HSE run on CaLa2Cd3 in P4/mmm finished: average volume per atom = 30.2 Å^3/atom